rev-vdW-DF2 run on Ir(Me-amd) adsorbed on Si-terminated IrSi(011) (axes b < a < c) precovered with 15.3 Si per nm², 1.57 nm² cell, Me-amd: N,N'-dimethylacetamidinate (remark: the surface itself rearranges; the layer rearranges into a higher form than its reference, and a lower one may exist; the layer is metastable) finished: closest Ir(ads)–Si(surf) contact = 2.34 angstrom, closest N(ads)–Si(surf) contact = 1.80 angstrom, Ir-N bond length of the adsorbed species = 2.15 angstrom, r_max(C–N), adsorbate-internal bonds = 1.46 angstrom, carbon–carbon bond length in the adsorbate = 1.50 angstrom